Computed values

Compound	Symmetry	Case	Method	Remark	Result	lab value
SmF3	P-3c1	-	r²SCAN	4f moments left out	magnetic moment per atom 0.00 Bohr magnetons per atom	-
YGeCl5(10-2) slab	P2_1/m, no. 11	-	r2SCAN+D4	-	E_vac − E_VBM 7.15 eV	-
Sr–O pair in the 10 nm Ga17In19N36 layer	-	-	VASP (HSE06 on PBE+U geometries)	-	defect level above the VBM 0.3920 eV; base-10 logarithm of the internal quantum efficiency at 10 A·cm⁻² -0.583 %	-
Zr6Ir7Ga16	Fm-3m, no. 225	interstitial hydrogen (H_i)	r²SCAN	-	E_bind (single H interstitial) 0.99 eV; effective volume of one added hydrogen atom -0.8 Å^3; change in total cell magnetisation on addition of one hydrogen atom 0.00 μB	-
Li2MgCl4	Imma, no. 74	-	r²SCAN	-	theoretical direct gap Eg^dir 6.27 eV	-
ReMnRh2	P4/mmm, no. 123	-	r²SCAN	-	largest atomic magnetic moment 3.91 μB; saturation magnetization 0.00 T; unsigned degree of spin polarisation at EF 0.0 %; E(lowest non-FM order) − E(FM) -227 meV per magnetic atom	-
vacancy (CN = 4 site) neighboring La (HfO2 host, Δμ(O) = −4.5 eV)	-	-	our DFT code (r2SCAN, Freysoldt)	Fermi level 2 eV below the conduction edge	formation energy of the defect 3.23 eV	-
Pb2CdO2I2	C2/m, no. 12	-	DD-r2SCANH with spin-orbit coupling	-	Eg^dir − Eg (DD-r2SCANH) 0.17 eV	-
ordered Rb0.5Li0.5InO2	R3m, no. 160	element: Li, temperature: 600, vacancies: 2	PET-MAD, by classical dynamics	an upper limit	log10 of the Li tracer diffusion coefficient (or its upper bound) at 600 K with 2% Li vacancies, from MD with a universal interatomic potential -5.39 cm²/s; log₁₀ σ_Li (ionic, 600 K, 2% of Li sites vacant, universal-potential MD, value or upper limit) -0.95 S/cm	-
chalcopyrite CuGaSe2	I-42d	-	HSE06+D3	-	theoretical direct gap Eg^dir 1.55 eV; crystal density 5.71 g/cm3; decomposition energy (negative if stable) -73 meV/atom	band gap = 1.68 eV (chalcopyrite, 300 K), density = 5.56 g/cm³ (chalcopyrite)
Pr2Ni2I	P6_3/mmc, no. 194	-	r²SCAN	-	crystal density 6.87 g/cm3; decomposition energy (negative if stable) 11 meV/atom; electronic density of states at the Fermi level N(EF) 0.80 per eV per atom	-
RbAl(HPO3)2	P-3m1, no. 164	-	r²SCAN	-	formation energy from the elements -2.16 eV per atom	-
⅔ H + ⅓ As on the Si face of 3C-SiC(111) at +1% strain	-	-	PBEsol	-	E_grafting 0.405 eV per site	-
PrRh3B2	P6/mmm, no. 191	-	r²SCAN	-	formation energy from the elements -0.71 eV per atom	-
titanium(IV) oxysulfate (TiO(SO4))	C2/c, no. 15	-	r2SCAN+rVV10	-	magnetic moment per atom 0.00 Bohr magnetons per atom	-
Hf4NS	P-6m2, no. 187	-	r²SCAN	-	crystal density 12.16 g/cm3; decomposition energy (negative if stable) 114 meV/atom; cohesive energy per atom 6.68 eV per atom; electronic density of states at the Fermi level N(EF) 0.47 per eV per atom	-
Ba2ZrSnO6	Fm-3m, no. 225	-	r²SCAN	-	crystal density 6.66 g/cm3; decomposition energy (negative if stable) -11 meV/atom; cohesive energy per atom 6.04 eV per atom	-
VTcO6	C2	-	r2SCAN+rVV10	-	average volume per atom 12.4 Å^3/atom	-
RbCu5S3	Pmma, no. 51	element: Cu, temperature: 600, vacancies: 0	PET-MAD, by classical dynamics	an upper limit	log10 of the Cu-ion conductivity (or its upper bound) at 600 K in the defect-free crystal from MD with a universal machine-learning potential -3.06 S/cm	-
Si: silicon with 1 Ge and 1 P added, and 3 Si removed, in charge state −2, structure d31964	-	-	our DFT code (PBEsol)	-	E_rel (start = 0) -0.72 eV	-
BaPtBe	Cmce	-	r2SCAN+rVV10	-	average volume per atom 23.7 Å^3/atom	-
HfBrCl	P-3m1, no. 164	-	HSE06+D3	-	average volume per atom 21.5 Å^3/atom	-
CaAuAl2	Cmcm	(010) surface	RPBE	-	RPBE molecular adsorption energy of N2 -0.19 eV	-
Cu2Si2S5	C2, no. 5	phosphorus replacing sulfur (PS)	HSE06	-	depth of the defect donor level from the conduction band edge (HSE06 hybrid functional) 3.00 eV	-
Ruddlesden–Popper LiYTiO4	P-42_1m, no. 113	-	HSE06	-	theoretical direct gap Eg^dir 4.13 eV	-
Li2CuP(0001) slab	P6_3/mmc, no. 194	-	r²SCAN	-	work function 1.62 eV	-
Na2PO3	C2/m, no. 12	-	r²SCAN	-	self-trapping energy of the hole polaron 1.19 eV; position of the hole polaron level relative to the valence band edge 2.88 eV	-
BaHo2BeO5	P4/mbm	(001) surface	r²SCAN	-	surface energy per unit area 0.55 J m⁻²	-
Cu3Sb4Se8	Pm, no. 6	-	PBE	-	magnetic moment per atom 0.00 Bohr magnetons per atom	-
rhombohedral lanthanum oxyfluoride	-	-	r2SCAN+rVV10	-	theoretical electronic band gap 4.63 eV	-
TlTiSbO6	P312	-	r²SCAN	-	average volume per atom 12.3 Å^3/atom	-
YRu2SiC	Cmcm, no. 63	-	r²SCAN	-	crystal density 7.36 g/cm3; decomposition energy (negative if stable) -75 meV/atom; cohesive energy per atom 6.49 eV per atom; electronic density of states at the Fermi level N(EF) 0.45 per eV per atom	-